First-principles data

| formula | space group | case | theory | remark | result |
|---|---|---|---|---|---|
| Si(110) with adsorbed H covering the rest of the surface | - | band of the antisymmetric Ge-H stretch of GeH3 bonded to Ge (one mode per cell) at the reacting site after the step Ge2H6(g) → GeH3* + GeH3* (at two bonded surface atoms (bare Si and bare Ge)), slab model with a cell area of 1.3 nm² | PBEsol | the product may have lower forms | harmonic vibrational frequency 2074 1/cm |
| boron nitride (BN) | #216 | H–C complex (H<sub>i</sub>–C<sub>B</sub>), charge -2, C1 but nearly Cs symmetry, local vibrational mode: the highest of 3, mainly a stretch of C-H | HSE06 at r2SCAN's lattice | - | harmonic frequency 3541 1/cm |